First-principles data

## hydroxylated (0001) slab of hexagonal La₂O₃ (OH coverage: 10.0 nm⁻²), surface O atom (bonded to H and 2 La, and to Ta of the adsorbate; donating an H bond to O; 0.1 Å above the adsorbate-free surface's top heavy atom) beside the adsorbed product of the step O-H* + Ta(NMe2)5 → O-Ta(NMe2)4* + HNMe2, adsorption density 0.83 nm⁻²
HSE06 ΔSCF on r²SCAN+rVV10 geometries results
remark: its lab check passed, but had no case like this; one of several forms of this termination; the surface is metastable, as it has a lower form; the product may have lower forms; a little less sure, as it converged slowly
binding energy Eb of the oxygen 1s level with respect to the vacuum level of the surface without adsorbates (calibrated to one measured line): 534.63 eV